| compound | space group | system | functional | remark | result |
|---|---|---|---|---|---|
| tetragonal AlCo5Ga4 | P4/mmm | ε_[110] = +0.75%, uniaxial | DFT (LDA) | doubtful: the average over energy may be far from the value at the Fermi level itself, and can even change the other way | DOS near EF (about ±0.2 eV) 0.635 states/eV per atom |
| orthorhombic LiPt | Pmmn | lattice parameters set to PtPd values | WC | - | DOS near EF (about ±0.2 eV) 0.613 states/eV per atom; average band velocity magnitude at EF 4.056 10⁵ m/s |
| Sc2Nb2Fe2SiGe3 | Cm | -0.75% biaxial strain in the (100) plane | r2SCAN+SOC | - | DOS near EF (about ±0.2 eV) 0.639 states/eV per atom |
| trigonal CoIrRu4 | P3m1 | uniaxially strained by -2.4% along [11-20], zero transverse strain | DFT (r2SCAN) | - | DOS near EF (about ±0.2 eV) 0.834 states/eV per atom; spin polarisation in the vicinity of the Fermi level 0.94 %; largest local spin magnetic moment μ_spin 1.787 μB |
| hexagonal CuSiY | P6_3/mmc | - | hybrid DFT (HSE06) | - | DOS near EF (about ±0.2 eV) 0.231 states/eV per atom; G_VRH 68.09 GPa; E_Hill 165.6 GPa; elastic stiffness constant C11 216.8 GPa; elastic stiffness constant C12 52.43 GPa; elastic stiffness constant C13 58.95 GPa |
| sudovikovite (platinum diselenide) | - | (0001)-plane biaxial strain: +2.25% | DFT (LDA) | - | DOS near EF (about ±0.2 eV) 0.277 states/eV per atom; average band velocity magnitude at EF 4.967 10⁵ m/s; total energy per atom referenced to zero strain 12.29 meV atom⁻¹; average in-plane normal stress (+ tensile, − compressive) 4.601 GPa |
| hexagonal NiSb2W | P6_3/mmc | - | DFT-PBEsol | - | DOS near EF (about ±0.2 eV) 0.419 states/eV per atom; G_VRH 65.94 GPa; E_Hill 171.8 GPa; elastic stiffness constant C11 190.6 GPa; elastic stiffness constant C12 102.2 GPa; elastic stiffness constant C13 126.3 GPa |
| cubic Co4NbRu | F-43m | - | TM | - | DOS near EF (about ±0.2 eV) 1.094 states/eV per atom; spin polarisation in the vicinity of the Fermi level -45.92 %; largest local spin magnetic moment μ_spin 1.523 μB |
| cubic O3SrV | - | sheared by +6.75% between the [110] and [001] axes | DFT (LDA) | - | DOS near EF (about ±0.2 eV) 0.305 states/eV per atom |
| tetragonal Ba2CoLiN | P4/mmm | lattice parameters set to Ba2CoAgN values | DFT (LDA) | - | DOS near EF (about ±0.2 eV) 0.540 states/eV per atom; largest local spin magnetic moment μ_spin 0.000 μB |
| orthorhombic HfNZr2 | Immm | (001)-plane biaxial strain: -0.75% | DFT-PBEsol | - | DOS near EF (about ±0.2 eV) 0.579 states/eV per atom; average band velocity magnitude at EF 3.739 10⁵ m/s; total energy per atom referenced to zero strain 2.130 meV atom⁻¹; average in-plane normal stress (+ tensile, − compressive) -2.524 GPa |
| WSb2 | I4/mcm | - | rev-vdW-DF2 | - | DOS near EF (about ±0.2 eV) 0.738 states/eV per atom |
| tetragonal CdNi5P | P4/mmm | lattice parameters set to Ni5InP values | DFT-PBEsol | - | DOS near EF (about ±0.2 eV) 0.846 states/eV per atom; G_VRH 69.74 GPa; E_Hill 185.8 GPa; elastic stiffness constant C11 254.8 GPa; elastic stiffness constant C12 165.2 GPa; elastic stiffness constant C13 138.8 GPa |
| tetragonal Te2V5 | I4/mmm | - | rVV10 | - | DOS near EF (about ±0.2 eV) 1.021 states/eV per atom; G_VRH 30.64 GPa; E_Hill 80.46 GPa; elastic stiffness constant C11 177.0 GPa; elastic stiffness constant C12 67.92 GPa; elastic stiffness constant C13 30.06 GPa |
| tetragonal CaCuOS | P4/nmm | - | PBEsol+D3(BJ) | doubtful | DOS near EF (about ±0.2 eV) 0.837 states/eV per atom |
| tetragonal Fe3Pd3Pt2 | P-4m2 | lattice parameters set to Fe3Pt2Ni3 values | WC | - | DOS near EF (about ±0.2 eV) 0.921 states/eV per atom; spin polarisation in the vicinity of the Fermi level -29.64 %; largest local spin magnetic moment μ_spin 2.829 μB |
| CaZn | Pnma | - | hybrid DFT (HSE06) | - | DOS near EF (about ±0.2 eV) 0.576 states/eV per atom |
| orthorhombic STa6Te3 | Amm2 | under 2 GPa | MGGAC | doubtful | DOS near EF (about ±0.2 eV) 0.590 states/eV per atom |
| cubic AlFeMnV | F-43m | - | PBEsol+SOC | - | DOS near EF (about ±0.2 eV) 0.722 states/eV per atom; largest local spin magnetic moment μ_spin 0.805 μB; maximum magnitude of the site-projected orbital moment 0.024 μB |
| tetragonal Ir4PdTa5 | P4/mmm | - | DFT-PBEsol | - | DOS near EF (about ±0.2 eV) 0.722 states/eV per atom |
| monoclinic GeRu | C2/m | uniaxially strained by +2% along [001], zero transverse strain | optPBE-vdW | - | DOS near EF (about ±0.2 eV) 0.747 states/eV per atom |
| VAl4 | Im-3m | - | r2SCAN+SOC | doubtful | DOS near EF (about ±0.2 eV) 0.565 states/eV per atom |
| Sc3ZnC | Cmcm | - | hybrid DFT (HSE06) | - | DOS near EF (about ±0.2 eV) 0.766 states/eV per atom |
| orthorhombic C4Fe3Mn | Pmm2 | - | HISS | - | DOS near EF (about ±0.2 eV) 0.166 states/eV per atom |
| cubic BiHf6In | Pm-3 | - | DFT (r2SCAN) | - | DOS near EF (about ±0.2 eV) 1.111 states/eV per atom |
| tetragonal Au4W | I4/mmm | - | rMS-RPBEl | doubtful | DOS near EF (about ±0.2 eV) 0.509 states/eV per atom |
| rhombohedral GeNi3PdSi3 | R3 | - | DFT-PBEsol | - | DOS near EF (about ±0.2 eV) 0.365 states/eV per atom |
| Hf4ZrMn5 | P4/mmm | - | DFT-PBEsol | doubtful: the cell isn't fully relaxed | DOS near EF (about ±0.2 eV) 1.231 states/eV per atom; spin polarisation in the vicinity of the Fermi level -12.02 %; largest local spin magnetic moment μ_spin 0.809 μB |
| AlB4Sb3As2 | R3m | - | SCAN | - | DOS near EF (about ±0.2 eV) 0.166 states/eV per atom |
| monoclinic Cl6GaTa2 | C2/m | (001)-plane biaxial strain: -0.5% | DFT (LDA) | - | DOS near EF (about ±0.2 eV) 0.186 states/eV per atom |
| tetragonal ditungsten boride (W2B) | I4/mcm | ε_[001] = -0.75%, uniaxial | DFT (r2SCAN) | - | DOS near EF (about ±0.2 eV) 0.542 states/eV per atom; total energy per atom referenced to zero strain 0.949 meV atom⁻¹; stress along the uniaxial loading direction (positive for tension) -3.126 GPa |
| Ti2Cu4Ni2B | I4/mmm | - | DFT (r2SCAN) | - | DOS near EF (about ±0.2 eV) 1.053 states/eV per atom |